First-principles data

* tetragonal AlNbO4 (P-4m2, no. 115), under an applied pressure of 2 GPa: mBJ calculated electronic band gap 2.92 eV